Calculated properties

Compound, Symmetry, System, Theory, Vibrational energy ħω of Ar in the fixed host (lower of two modes across the path) [meV], Vibrational energy ħω of Ar in the fixed host (higher of two modes across the path) [meV]
Rh, Fm-3m, "Ar migration by the interstitial mechanism, at the highest saddle for diffusion in three dimensions, Ar next to 7 Rh", r2SCAN meta-GGA, 47, 47